Computed values

Within r²SCAN+U, Sr2LaMoO6 in P21/c is found to have a rate of change of the band gap with pressure of -7.3 meV/GPa, a computed hydrostatic deformation potential of the gap (dE_g/dlnV) of 0.94 eV, a computed change in the smallest direct energy gap per unit volumetric strain of 0.59 eV, a volume scaling exponent of the magnetic moment of 0.42 and a bulk modulus of elasticity of 129 GPa. CsCl-type thallium monoiodide was studied in r²SCAN+rVV10, where its rate of change of the band gap with pressure equals -156 meV/GPa, its computed hydrostatic deformation potential of the gap (dE_g/dlnV) equals 3.64 eV, its computed change in the smallest direct energy gap per unit volumetric strain equals 2.09 eV and its bulk modulus of elasticity equals 23.3 GPa. When TlI (Cmcm) is measured, the bulk modulus is 17.1 GPa. Within r²SCAN+U, SrVSi2O6 in C2/c is found to have a rate of change of the band gap with pressure of 3.5 meV/GPa, a computed hydrostatic deformation potential of the gap (dE_g/dlnV) of -0.43 eV, a computed change in the smallest direct energy gap per unit volumetric strain of -0.53 eV, a volume scaling exponent of the magnetic moment of 0.11 and a bulk modulus of elasticity of 123 GPa. Within r²SCAN, RbMgRhF6 in Imma is found to have a rate of change of the band gap with pressure of 62.6 meV/GPa, a computed hydrostatic deformation potential of the gap (dE_g/dlnV) of -3.07 eV, a computed change in the smallest direct energy gap per unit volumetric strain of -3.09 eV and a bulk modulus of elasticity of 49.1 GPa.